{"compound": "a-SiO2 with a surface OH coverage of 4.1 per nm²", "system": "reaction O-H* + MoO2Cl2 → O-MoO2Cl* + HCl at a full inhibitor layer of 1,3-diisopropylimidazol-2-ylidene (bound by IiPr + H* → C9H17N2*; 0.7 per nm²), 1.45 nm² cell, gas at 10 Pa", "method": "transition-state theory on rev-vdW-DF2//r2SCAN+rVV10", "remark": "not checked against measurements; from a constrained structure, not a true saddle; one patch of a glass that a learned potential made; the slab has a lower form; with estimated vibrations", "base-10 logarithm of the per-site net rate in s⁻¹ at 250 °C, assuming no competing reactions": 3.1, "base-10 logarithm of the per-site net rate in s⁻¹ at 400 °C, assuming no competing reactions": 2.4, "base-10 logarithm of the per-site net rate in s⁻¹ at 550 °C, assuming no competing reactions": 2.0}
{"compound": "wurtzite OZn", "system": "defect pair of a substitutional Li impurity at the Zn site and a substitutional N impurity at the O site, charge -1, C3v symmetry, local vibrational mode: the highest of 4, 2-fold degenerate", "method": "r²SCAN", "fractional contribution of the defect's nitrogen atom to the kinetic energy of the mode": 0.82, "fraction of the mode's kinetic energy on a Zn atom 1.92 Å from the defect's N atom (largest fraction among 3 such atoms)": 0.03, "kinetic energy fraction of the mode localized on the 2nd largest contributor of the 3 Zn neighbors at 1.92 Å from the defect N": 0.03, "fraction of the mode's kinetic energy on a Zn atom 1.92 Å from the defect's N atom (3rd largest fraction among 3 such atoms)": 0.03}
{"compound": "interstitial O at the coincidence interface of tetragonal MoSi2(110) with Ti(0001)", "system": "most stable interstitial site, one solute atom per 0.71 nm², matched at 4:9 surface cells, rotated by 0.1°, Ti strained by 2.8% and 2.5%", "method": "r²SCAN", "remark": "not checked against measurements; an idealized interface, with no sites tried inside the Ti", "segregation energy from the MoSi2 lattice interior, interstitial reference site (negative = stable segregation) [eV]": -6.00}
{"compound": "gaseous Zn(SiH3)⁻", "system": "singlet, anion of: (silyl)zinc", "method": "ωB97X-D3(BJ)", "zero-point energy correction [eV]": 0.564, "lowest harmonic vibrational wavenumber [cm-1]": 141, "maximum harmonic vibrational wavenumber [cm-1]": 1960}
{"compound": "melt-quenched amorphous InGaZnO4 (quench rate 3 K/ps)", "system": "24 Zn atoms, defect-free, quenched sample 1", "method": "r2SCAN with semicore states", "remark": "such values missed their lab check; a learned potential made the glass", "all-site mean magnitude of C_Q (eQV_zz/h) for ⁶⁷Zn [MHz]": 21.8, "magnitude of the ⁶⁷Zn quadrupole coupling constant C_Q averaged over the 18 atoms with 4 O nearest neighbors [MHz]": 22.7, "magnitude of the ⁶⁷Zn quadrupole coupling constant C_Q averaged over the 6 atoms with 5 O nearest neighbors [MHz]": 18.8}
{"compound": "Si3N4 glass", "system": "reaction Si-N + H2 → Si-H + H-N of one molecule with one Si-N bond, at one 1.79 Å bond picked for a low transition state, with the attacked Si bonded to 4 N, and the leaving N to 3 Si at angles of 108° and 123° to the bond", "method": "r2SCAN on r2SCAN+rVV10 geometries", "remark": "barely checked against measurements; a learned potential made the glass; other bonds change too; probably about 0.2 eV too low, to judge by coupled cluster on molecules", "relative TS energy ΔETS (w.r.t. the gas-phase reactant and guest-free glass) [eV]": 1.61, "activation energy relative to the molecule's lowest-energy state next to the bond [eV]": 0.64}
{"compound": "alpha-Al2O3", "space_group": "R-3c", "system": "substitutional Na impurity at the Al site, charge -2, no free-carrier scattering, averaged over directions", "method": "PBEsol (partly with r2SCAN force constants) + T-matrix and Boltzmann transport", "remark": "the same calculation in r2SCAN missed its lab check on dopants that give free carriers; the defect's scattering is probably a little low", "lattice thermal conductivity at room temperature for a defect concentration of 1 × 10¹⁷ cm⁻³ [W/m-K]": 36.5, "kL (300 K, defect conc. 1e18 cm⁻³) [W/m-K]": 36.4, "phonon thermal conductivity at room temperature and a defect density of 1 × 10¹⁹ cm⁻³ [W/m-K]": 35.8, "κL at room temperature with 1 × 10²⁰ defects/cm³ [W/m-K]": 31.4, "κ_lat(300 K) at a defect concentration of 1×10²¹ cm⁻³ [W/m-K]": 19.5}
{"compound": "dissociative electron ionisation of an isolated ReI molecule into Re⁺, neutral I and 2 outgoing electrons", "method": "ωB97M-V//ωB97X-D3(BJ)", "remark": "not checked against measurements; includes a large, rough spin-orbit shift; a ground state's spin is unsure", "0 K thermochemical threshold energy [eV]": 9.66}
{"compound": "adsorbate-free Ru(0001)", "system": "reaction MoCl5 → MoCl4* + Cl* (dissociative adsorption), 1.01 nm² cell", "method": "rev-vdW-DF2//r2SCAN+rVV10", "remark": "r2SCAN+rVV10 missed its lab check on barriers", "surface reaction barrier from the adsorbed reactant, E_act [eV]": 0.15, "ΔETS with reactants at infinite separation as reference [eV]": -5.07}
{"compound": "gas-phase dissociation HfCp2(NH2)2 → HfCp(NH2)2 + Cp", "method": "ωB97M-V//ωB97X-D3(BJ)", "remark": "not checked against measurements", "bond cleavage energy at 0 K [eV]": 4.03}
{"compound": "interstitial hydrogen in amorphous indium gallium zinc oxide (In:Ga:Zn = 1:4:1)", "system": "174-atom sample no. 8, Fermi level at the conduction band minimum, against ½H2", "method": "HISS", "remark": "a learned potential made the glass; not checked against measurements", "E_form (q = +1, most stable site) [eV]": -0.44, "formation energy at the most stable site in charge state -1 (hydride only at charge -1) [eV]": 0.17}
{"compound": "SiI2 loss from the ring (cyclo[CH(SiI2)CHCHCHCH]* → (Cp)* + SiI2*) on the Si-terminated (011) face of IrSi with axes b < a < c", "method": "r2SCAN+rVV10//rev-vdW-DF2", "remark": "not checked against measurements", "ΔE_rxn (species adsorbed separately) [eV]": 0.31}
{"compound": "amorphous In-Ga-Zn oxide (In:Ga:Zn = 1:2:1)", "system": "O atom (bonded to 1 In and 2 Ga at 1.83 to 2.22 Å), defect-free, quenched sample 4", "method": "LAK on r2SCAN geometries", "remark": "such values missed their lab check; a learned potential made the glass", "NQCC C_Q for ¹⁷O [MHz]": 5.00}
{"compound": "Al2Sc", "space_group": "Fd-3m", "system": "Al vacancy", "method": "RPBE", "remark": "the same calculation in r2SCAN missed its lab check on diffusion in compounds", "migration energy ΔEm [eV]": 0.49, "activation energy for diffusion (formation + migration), stoichiometric crystal at 300 °C [eV]": 1.88}
{"compound": "an O vacancy with added N near the interface of amorphous HfO2 on amorphous In3GaZn2O8", "system": "0.5 Å into the amorphous In3GaZn2O8 from interface 1", "method": "TASK", "remark": "one site in one model; shallow levels aren't counted; includes a wider rearrangement of the stack", "thermodynamically stable charge state with EF at the valence band maximum of amorphous In3GaZn2O8 [e]": 3, "stable defect charge for the Fermi level at the bottom of the conduction band of amorphous In3GaZn2O8 [e]": -1}
{"compound": "gas-phase reaction Hf(NMe2)3(acac) → Hf(NMe2)3 + acac", "system": "acac: acetylacetonato", "method": "ωB97M-V//PBE0-D3(BJ)", "remark": "not checked against measurements", "ΔH_diss(298 K) of the bond [kJ/mol]": 536.9, "ΔG (298 K, 1 bar) [kJ/mol]": 470, "ΔG (500 K, 1 bar) [kJ/mol]": 424, "ΔG (700 K, 1 bar) [kJ/mol]": 379}